formula; symmetry; case; method; remark; result
Ba2MnS3; Pnma, orthorhombic; at 300 K; r²SCAN+rVV10; -; "frequency ω at which the normalized cumulative κL of 100 nm grains reaches 50% 50 cm-1; frequency ω at which the normalized cumulative κL of 100 nm grains reaches 90% 119 cm-1"
ZnWO4; P21/c, monoclinic; electrons; r²SCAN with spin–orbit coupling; The undoped crystal's own electrons and holes change the coefficient by 10 μV/K or more up to 10¹⁸ per cm³ at 900 K, and the second set's often at heavier doping and lower temperature too. Those values hang on the gap, and on giving electrons and holes the same relaxation time. r2SCAN usually makes a gap too narrow. HSE06 gives these bands a gap of 2.03 eV; "maximum PF/τ at 300 K 8.7 ×10¹⁰ W/(m K² s); maximum PF/τ at 600 K 21 ×10¹⁰ W/(m K² s); maximum PF/τ at 900 K 31 ×10¹⁰ W/(m K² s)"
Cu2HgSiS4; I-42m, tetragonal; -; HSE06 with spin–orbit coupling; -; relaxation-time-normalized electrical conductivity of the undoped crystal at 900 K 0.00050 ×10¹⁸ per Ω m s
Gd5O4(SeO3)2Br3; C2/m; at 300 K; r²SCAN; -; "median phonon group velocity (heat-carrying modes, κ_max direction) 1.8 km/s; median τph (heat carriers, highest-κ direction) 1.1 ps"
BaAgCuS2; Cmme, orthorhombic; -; r²SCAN; -; effective LO phonon energy ħω_LO 23 meV
CaGa2P2; P63/mmc; electrons; r²SCAN with spin–orbit coupling; The undoped crystal's own electrons and holes change the coefficient by 10 μV/K or more up to 10¹⁸ per cm³ at 600 K and up to 10¹⁹ at 900 K, and the second set's often at heavier doping and lower temperature too. Those values hang on the gap, and on giving electrons and holes the same relaxation time. r2SCAN usually makes a gap too narrow. HSE06 gives these bands a gap of 0.76 eV; "thermoelectric power (TEP) at 600 K with doping of 1e+18 per cubic centimetre -398 uV/K; thermoelectric power (TEP) at 600 K with doping of 1e+19 per cubic centimetre -440 uV/K; thermoelectric power (TEP) at 600 K with doping of 1e+20 per cubic centimetre -250 uV/K; thermoelectric power (TEP) at 600 K with doping of 1e+21 per cubic centimetre -90 uV/K"
Sc2GeBr2; R-3m, rhombohedral; at 600 K; r²SCAN+rVV10; -; "force from third-order IFCs as % of that from second-order IFCs at classical thermal displacements 27; percentage contribution of four-phonon processes to the scattering of heat-carrying phonons 11; wave-like tunneling share of κL in percent 6"
8H hexagonal perovskite Ba2CrTaO6; -; at 600 K; r²SCAN+U; -; "lattice thermal conductivity κL of an individual 100 nm crystallite along the a axis 2.5 W/mK; lattice thermal conductivity along the b axis within a single 100 nm grain 2.5 W/mK; phonon thermal conductivity in the c direction inside one 100 nm grain 2.3 W/mK"
LiMgAuSn; F-43m, cubic; -; HSE06 with spin–orbit coupling; -; "intrinsic carrier conc. (T = 300 K) 1.1e+21 per cm³; intrinsic carrier conc. (T = 600 K) 1.1e+21 per cm³; intrinsic carrier conc. (T = 900 K) 1.2e+21 per cm³"
cubic perovskite RbMgF3; Pm-3m; electrons; r²SCAN with spin–orbit coupling; -; "thermoelectric power (TEP) at 300 K with doping of 1e+18 per cubic centimetre -398 uV/K; thermoelectric power (TEP) at 300 K with doping of 1e+19 per cubic centimetre -208 uV/K; thermoelectric power (TEP) at 300 K with doping of 1e+20 per cubic centimetre -65 uV/K"
Fe2CoGe; F-43m; -; r²SCAN; -; "minimum Fe–Co interatomic distance 2.46 Å; NN Fe–Fe separation 2.46 Å; minimum Fe–Ge interatomic distance 2.46 Å"
Re2O5(SO4)2; Pba2; -; r²SCAN; -; "powder d_eff 7.11 pm/V; maximum second-order NLO coefficient d for co-polarized fundamental and SH waves 9.58 pm/V; Miller's rule coefficient Δ 0.660 pm/V"